wurtzite zinc oxide (P63mc), substitutional C impurity at the O site (C_O), charge +4, C relaxed off the site, like an interstitial beside a vacancy, no free-carrier scattering, 1e20 defects/cm³
functional: HSE06 (partly with r2SCAN force constants) + T-matrix and Boltzmann transport
remark: the same calculation in r2SCAN missed its lab check on dopants that give free carriers; from a small supercell, whose images affect the defect strongly; rough, as an atom is too loosely held to be harmonic; the force constants are rough
average mass-only phonon-defect scattering rate at 1.5 THz: 0.0025 ns⁻¹
average mass-only phonon-defect scattering rate at 2 THz: 0.0075 ns⁻¹
average mass-only phonon-defect scattering rate at 3 THz: 0.056 ns⁻¹
average mass-only phonon-defect scattering rate at 4 THz: 0.062 ns⁻¹

NbSi2 (niobium disilicide) (P6222), Mg interstitial defect (Mg_i)
functional: RPBE on r2SCAN geometries
remark: not checked against measurements; it pushes an atom of Si off its site
solution energy of Mg relative to bulk Mg: 4.42 eV